When the neutral Sc_In defect in InScYN3 (P3m1) (24-atom supercell, elemental reference states) is calculated with LDA (remark: doubtful: it includes the strain energy of another functional's geometry), the formation energy is -4.4 eV. We ran PBE on the neutral Va_Zn defect (site 1 of 4) in Zn4Mg3S6Se (P1) (28-atom supercell, elemental reference states) (remark: doubtful: it includes the strain energy of another functional's geometry) and found that its formation energy is 4.3 eV. We ran PET-OMat-S (machine-learned potential) on the neutral Va_Ni defect (site 1 of 2) in Ni3CoSi8 (Pmmm) (24-atom supercell, elemental reference states) and found that its formation energy is 2.3 eV. When the neutral Va_Hf defect in ordered Hf0.5Zr0.5N (P-6m2) (36-atom supercell, elemental reference states) is calculated with PBE, the formation energy is 3.7 eV. When the neutral S_i defect in ZnCd6S7 (P1) (28-atom supercell, elemental reference states) is calculated with PBE+D3(BJ) (remark: doubtful: it includes the strain energy of another functional's geometry), the formation energy is 1.4 eV. We ran LDA on the neutral Va_Lu defect in half-Heusler BiPtLu (24-atom supercell, elemental reference states) and found that its formation energy is 3.9 eV. We ran PBE on the neutral Se_i defect in Zn6S5Se (P3m1) (36-atom supercell, elemental reference states) and found that its formation energy is 2.7 eV. We ran RPBE on the neutral Ti_Br defect in TiBrCl (P4/nmm) (24-atom supercell, elemental reference states) (remark: doubtful: it includes the strain energy of another functional's geometry) and found that its formation energy is 3.9 eV.